First-principles data

According to r²SCAN+rVV10, amorphous Sb$_{43}$Se$_{57}$ (at.%) (remark: a learned potential made the glass) has a harmonic heat capacity (500 K) of 0.253 J/(g K) and a harmonic heat capacity (600 K) of 0.254 J/(g K).
According to r²SCAN+rVV10, amorphous Si$_{0.92}$B$_{0.08}$O$_{0.107}$N$_{1.235}$ (remark: a learned potential made the glass; this method failed its lab check; its conductivities tend to be low) has a Allen-Feldman thermal conductivity (600 K) of 1.83 W/(m K).